First-principles data

| Formula | Space group | Functional | ΔHf [eV per atom] | measured |
|---|---|---|---|---|
| triclinic Ga4Al5BiSb6As2 | P1, no. 1 | r2SCAN | -0.27 | - |
| cubic magnesium silicide | Fm-3m, no. 225 | r2SCAN | -0.20 | formation enthalpy = -0.2197 eV/atom (cubic) |
| Zr3N4 | R-3m | HSE06 | -1.61 | - |
| half-Heusler LiAlGe | - | r2SCAN | -0.36 | - |
| rhombohedral BaPb2 | R-3m, no. 166 | r2SCAN | -0.56 | - |
| monoclinic BiRh2AsTe2 | P21, no. 4 | r2SCAN+rVV10 | -0.46 | - |
| Ni4ScIn6SnO16 | P2/m | r2SCANh | -1.84 | - |
| orthorhombic Li4ON2 | Imm2, no. 44 | r2SCAN | -1.01 | - |
| hexagonal Rh3Sn2Sb | P-62m, no. 189 | PBEsol | -0.43 | - |
| rhombohedral Hf5ReOs4 | R-3m, no. 166 | PBEsol | -0.59 | - |
| BaYAlTiO6 | Cm | HSEsol | -3.39 | - |
| CaAlSiH | P3m1 | r2SCAN | -0.47 | - |
| tetragonal NiAl9 | P4/mmm, no. 123 | r2SCAN | -0.13 | - |
| monoclinic MgMn4Be10As10 | C2/m, no. 12 | MS2 | -0.20 | - |
| cubic Ba2NiTeO6 | Fm-3m, no. 225 | r2SCAN+U | -2.20 | - |
| tetragonal CaNd2Te8Se2 | P-4m2, no. 115 | r2SCAN+D3 | -1.07 | - |